Simulation summary

* TaNb₃W₂C₃ (space group P3m1, No. 156): PET-MAD-S 1.6 (machine-learned potential) lowest optical phonon at the zone centre (negative if imaginary) 40.82 cm⁻¹
* SnGe4 (space group Imma), +2.4% biaxial strain in the (100) plane, other dimensions held: PBEsol density of states within about 0.2 eV of the Fermi level 0.092 states/eV per atom, energy relative to the unstrained cell 12.27 meV/atom, mean in-plane stress, positive in tension 3.033 GPa
* HfZnAl₂ (space group I4/mmm, No. 139), in the unit cell of TaZnAl₂: BEEF-vdW resistivity times mean free path, ρλ (in the basal plane) 9.704 10⁻¹⁶ Ω m², resistivity times mean free path, ρλ (along c) 9.190 10⁻¹⁶ Ω m²
* ordered MgSe₀.₅Te₀.₅ (space group R3̄m, No. 166), [11̄00] axis strained uniaxially by -0.5%: r2SCAN lowest optical phonon at the zone centre (negative if imaginary) 77.65 cm⁻¹, lattice thermal conductivity across the c axis at 300 K 2.462 W/(m K), lattice thermal conductivity along the c axis at 300 K 2.829 W/(m K)
* Pd₂AuIn₄ (space group C2/m, No. 12): LDA density of states within about 0.2 eV of the Fermi level 0.402 states/eV per atom
* In₃Al₂N₂P₃ (space group R3m, No. 160), [11̄00] axis strained uniaxially by -1.2%: HSE06 volume 19 Å³/atom
* Cd₂Pb₂SeS₃ (space group C2, No. 5): HSE06 mean distance from the Pb site to its 4 nearest neighbours 2.943 Å
* TiRuIrAl (space group F4̄3m, No. 216): LDA shear modulus (Hill average) 144.5 GPa, Young's modulus (Hill average) 365.8 GPa, elastic constant C11 459.6 GPa, elastic constant C12 160.8 GPa, elastic constant C44 141.3 GPa, Poisson's ratio (Hill average) 0.266
* HfTi₂Te₆ (space group P3̄1m, No. 162): rVV10 (remark: without LO-TO splitting) top optical phonon 230 cm-1
* InGa4As5 (space group I-4m2): PET-OMat-S+D3(BJ) (machine-learned potential) elastic constant C44 44.26 GPa, Poisson's ratio (Hill average) 0.277, Vickers hardness (empirical estimate) 5.092 GPa, longitudinal speed of sound in a polycrystal 4.541 km/s, transverse speed of sound in a polycrystal 2.520 km/s, elastic Debye temperature 289.6 K
* Ba₂SnPbO₆ (space group C2/m, No. 12): PBEsol elastic Debye temperature 323.5 K
* zirconium dialuminide (ZrAl₂) (space group P6/mmm, No. 191), -4.5% strain along [11̄00], no Poisson relaxation: vdW-DF3-opt2 (remark: without LO-TO splitting) top optical phonon 459 cm-1
* stannite-type silver zinc tin sulfide, +0.5% (110) biaxial strain: LDA volume 22 Å³/atom
* ordered AlP₀.₆₂₅Sb₀.₃₇₅ (space group Pm, No. 6), +2.25% (010) biaxial strain: r2SCAN (remark: without LO-TO splitting) top optical phonon 431 cm-1
* tin(II) telluride (SnTe) (space group R3̄m, No. 166), +1.5% (0001) biaxial strain: optB88-vdW (remark: doubtful: differences from other cells or methods may come from unequal k-meshes, smearings or other settings) lowest optical phonon at the zone centre (negative if imaginary) 39.32 cm⁻¹
* SrCdCu₄O₆ (space group Pmm2, No. 25): PBEsol bulk modulus 82 GPa